DFT results

formula & space group & theory & remark & mixing enthalpy with respect to Cmcm PtSeO$_4$ and Cmcm PtSO$_4$ [meV per atom] \\
\hline
Pt4SeS3O16 & Imm2 & PBE0-1/3 & doubtful: the cell and its end members may not have kept one structure & 2.001 \\